Simulation summary

When gaseous AlHF2 is calculated with r2SCAN+rVV10, the energy change on forming the dimer from two monomers, per dimer is -2.13 eV.
We ran ωB97M-V//r2SCAN+rVV10 on gaseous In(CH3)3 (remark: only r2SCAN+rVV10 has a lab check's verdict) and found that its energy change on forming the dimer from two monomers, per dimer is -0.40 eV.
We ran RPBE//r2SCAN+rVV10 on gaseous GaF(OCH3)2 (remark: only r2SCAN+rVV10 has a lab check's verdict) and found that its energy change on forming the dimer from two monomers, per dimer is -1.46 eV.